When La4AlN5 (Cmc21, #36) is calculated with r2SCAN+rVV10, the formation energy is -1.55 eV/atom.

When Mo3Fe3SiP2 (P-62m, #189) is calculated with DFT (r2SCAN), the density is 8.05 g/cm³, the energy above competing phases is 57 meV/atom, the cohesive energy is 5.08 eV/atom and the states at Fermi level is 0.67 per eV per atom.

We ran r2SCAN+rVV10 on CsPt3In5Ga (P-3m1, #164) and found that its volume is 26.4 Å³/atom.

We ran DFT (r2SCAN) on CaPtCu4 (P-6m2, #187) and found that its volume is 15.4 Å³/atom.